ordered CdSe0.8Te0.2 (R3m) by Hartree-Fock → volume 33 Å³/atom
γ-nickel orthosilicate, +1.5% (111) biaxial strain by PET-OMat-S (machine-learned potential) → lowest optical phonon at the zone centre (negative if imaginary) 148.4 cm⁻¹
ordered Al0.75Ga0.25O (P1), -1.2% uniaxial deformation along [001] by evGW@r²SCAN → theoretical band gap 4.9 eV
CaSiO2S (P4mm) by LAK (remark: doubtful) → hole mass (harmonic mean over directions) 1.198 m_e
ScSeH (P-6m2) by PBE0 → theoretical smallest direct gap 2.162 eV, shear modulus (Hill average) 78.36 GPa, Young's modulus (Hill average) 186.8 GPa, elastic constant C11 203.2 GPa, elastic constant C12 58.27 GPa, elastic constant C13 41.59 GPa
WZrGe2 (P-6m2), on the lattice of WTiGe2 by DFT (r2SCAN) → mean Fermi velocity 4.290 10⁵ m/s, Drude plasma energy (mean over directions) 5.044 eV, Drude plasma energy (in the basal plane) 5.551 eV, Drude plasma energy (along c) 3.836 eV, resistivity times mean free path, ρλ (mean over directions) 12.84 10⁻¹⁶ Ω m², resistivity times mean free path, ρλ (in the basal plane) 10.34 10⁻¹⁶ Ω m²
KAuI2 (P63/mmc) by PET-MAD-S 1.6 (machine-learned potential) (remark: doubtful: it relaxed to a cell whose proportions differ from the given one's by over 8%) → elastic constant C44 1.42 GPa, Poisson's ratio (Hill average) 0.385, longitudinal speed of sound in a polycrystal 1.658 km/s, transverse speed of sound in a polycrystal 0.716 km/s, elastic Debye temperature 64.25 K
WAlO4 (Cmmm), -1.5% uniaxial deformation along [001] by DFT (r2SCAN) → lattice constant a 6.346 Å, lattice constant b 6.675 Å, lattice constant c 2.785 Å, density 7.737 g/cm³, mean distance to the nearest neighbour 1.893 Å, shortest distance from O to its first shell of neighbours 1.882 Å; vs lab value: unstrained WAlO4 (C2/m): density 7.69 g/cm³ (single crystal)
Ba2CaTe3 (P-3m1) by AM05 → theoretical smallest direct gap 2.092 eV
SrCuGe3 (I4mm) by vdW-DF-C09 → volume 20 Å³/atom
NaTlS (P3m1) by mBJ (remark: doubtful) → mean electron effective mass 0.61 m_e
LuScTe2BrCl (Pmm2), +1.5% (001) biaxial strain by vdW-DF-cx → theoretical smallest direct gap 1.012 eV
RbCeS2 (R-3m) by HSE03 → largest spin moment on one atom 0.986 μB
Cu3Pt (R-3m) by hybrid DFT (HSE06) → density of states within about 0.2 eV of the Fermi level 0.312 states/eV per atom, mean Fermi velocity 8.927 10⁵ m/s
tetragonal SrCuO2, +1.2% uniaxial deformation along [110] by MACE-MPA-0 (machine-learned potential) → energy relative to the unstrained cell 1.472 meV/atom, uniaxial stress, positive in tension 2.883 GPa
H5NI2 (Imm2) by HSE06+D3 → theoretical band gap 4.6 eV